First-principles data

formula, symmetry, method, bulk modulus [GPa]
Ba1 Cs2 O7 Ta2, I4/mmm, r²SCAN, 69